Computed values

Crystal	Symmetry	Method	Remark	net magnetic moment μ [μ_B/atom]
MgMn<sub>3</sub>O<sub>4</sub>	P-4m2	GGA-PBE	-	0.00
NaGa<sub>3</sub>P<sub>2</sub>S<sub>2</sub>	P-4m2	r2SCAN meta-GGA	-	0.00
MgNiAl<sub>2</sub>	Cmcm	r2SCAN meta-GGA	-	0.00
TlAgCdSe<sub>2</sub>	P2<sub>1</sub>/c	r2SCAN+rVV10	-	0.00
GdTiSbO<sub>6</sub>	P312	r2SCAN+U	the magnetic order is undecided	0.78
Co<sub>6</sub>OF<sub>11</sub>	Amm2	r2SCAN+U	-	0.06
Na5FeO3	Ama2	r2SCAN meta-GGA	-	0.00
Cs<sub>3</sub>NiAlO<sub>5</sub>	Cmcm	r2SCAN+U	-	0.00
KCoP	P4/nmm	r2SCAN+rVV10	-	0.00
Lu2CCl2	R-3m	r2SCAN+rVV10	-	0.00
LuNi<sub>4</sub>In	F-43m	r2SCAN meta-GGA	-	0.00
KAs(N<sub>3</sub>)	P-42m	r2SCAN+rVV10	-	0.00
BaFe<sub>2</sub>(PO<sub>4</sub>)<sub>2</sub>	P-1	r2SCAN meta-GGA	-	0.00
Ru<sub>2</sub>HfGe	Fm-3m	r2SCAN meta-GGA	-	0.00
LiAuSe	Fddd	r2SCAN+rVV10	-	0.00
Nb<sub>4</sub>RuP	I422	r2SCAN meta-GGA	-	0.00
CsAg<sub>3</sub>HgTe<sub>3</sub>	Cmme	r2SCAN+rVV10	-	0.00
HfNiBi	F-43m	r2SCAN meta-GGA	-	0.00
MnFeNbO<sub>6</sub>	Pna2<sub>1</sub>	r2SCAN+U	-	0.22
NaAuCl<sub>2</sub>	I4/mcm	r2SCAN meta-GGA	-	0.00
Sr<sub>6</sub>N<sub>3</sub>ICl<sub>2</sub>	P-3m1	r2SCAN meta-GGA	-	0.00
Ge<sub>2</sub>TeSe	Pmc2<sub>1</sub>	r2SCAN+D4	-	0.00
MnScZrF<sub>9</sub>	P3m1	GGA-PBEsol	-	0.00
SrPtGa	Pnma	r2SCAN meta-GGA	-	0.00